Computed values

alpha-Bi2O5Se | r2SCAN+D4 | theoretical bandgap energy: 3.41 eV
LaCuOS (lanthanum copper oxysulfide) in P4/nmm, #129, using the r²SCAN-relaxed structure | DD-r2SCANH with spin-orbit coupling | theoretical bandgap energy: 3.08 eV; vs measured: band gap 3.1 eV (298 K)
CdCs2Ge3Se8 in P2_12_12_1, #19 | B3LYP (remark: it relaxed far from the starting structure) | theoretical bandgap energy: 2.84 eV; vs measured: band gap 2.49 eV (orthorhombic)
MoCeO4Cl in Pc, #7, geometry optimized at the r²SCAN+U level | PBE0 | theoretical bandgap energy: 3.52 eV